DFT results

r²SCAN+rVV10 gives CsRbIn2Cl8 (#82) a Cs 5p PDOS per atom integrated over occupied states of 6.0, a normalized first moment of the occupied Cs 5p projected density of states about the VBM of -5.38 eV, a Rb 4p PDOS per atom integrated over occupied states of 6.0, a normalized first moment of the occupied Rb 4p projected density of states about the VBM of -8.10 eV, an In 5s PDOS per atom integrated over occupied states of 0.8 and a normalized first moment of the occupied In 5s projected density of states about the VBM of -5.78 eV.
r2SCAN predicts that TlY3O6 (#148) has a calculated energy gap of 2.74 eV.
r²SCAN+SOC gives half-Heusler HfPtGe (#216) a spin-orbit split-off energy of 0.60 eV, a valence-band spin-splitting energy of 24 meV, a CB spin splitting of 6 meV and a spin-splitting parameter α of the conduction band of 0.14 eV Å.
r2SCAN predicts that CeCoSi (#129) has a PDOS(EF) of cerium 5d orbitals per eV per atom of Ce of 0.50, a PDOS(EF) of cerium 4f orbitals per eV per atom of Ce of 1.27, a PDOS(EF) of cobalt 3d orbitals per eV per atom of Co of 0.43 and a PDOS(EF) of silicon 3p orbitals per eV per atom of Si of 0.28.
r2SCAN predicts that CaPtZnGe2 (I-4m2) has a calculated band gap in the presence of spin-orbit coupling of 0.00 eV.
r2SCAN predicts that Y8NiPd2 (#12) has a normalized volume derivative of the magnetic moment, (V/M)(dM/dV) of 1.36 and a bulk modulus B of 55.0 GPa.
r²SCAN+rVV10 predicts that PuBr2 (#164) has a saturation magnetic polarisation Js of 0.77 T and a spin polarization ratio at the Fermi level of 100 %.
r²SCAN+rVV10 gives Ta2NiSe6 (#12) an imaginary dielectric function ε2 (interband only) at 3 eV of 8.0 and an imaginary dielectric function ε2 (interband only) at 5 eV of 11.
r2SCAN predicts that Sr3In4Ge2 (#12) has an elastic stiffness constant C44 of 30.8 GPa, an elastic stiffness constant C55 of 13.8 GPa, an elastic stiffness constant C66 of 34.2 GPa, an elastic stiffness constant C15 of -4.5 GPa, an elastic stiffness constant C25 of -5.8 GPa and an elastic stiffness constant C35 of -8.8 GPa.
r2SCAN gives BaSrCu2Ge2 (#164) an unscreened Drude ħω_p of 4.48 eV, a lowest principal unscreened plasma frequency of 1.42 eV, a lowest plasmon energy of 2.98 eV, a width of the transparent region above the plasmon frequency of 0.00 eV, a −ε′/ε″ (633 nm) of 0.35 and a solar absorptance of an opaque sample of 44 %.
r2SCAN gives YMgAu2 (#123) an atomic volume of 20.4 Å^3/atom.
r2SCAN predicts that Cu10Fe2Sb4S13 (I-42m) has a basal-plane hole effective mass of 1.8 m_e and a c-axis hole mass mh,c of 4.4 m_e.